Na2SrPbCl6 (R3) was studied in HSE06, where its computed lowest direct band-gap energy E_dir equals 5.354 eV.
Within r2SCAN, GaB2As3 (Imm2) is found to have a computed lowest direct band-gap energy E_dir of 1.129 eV.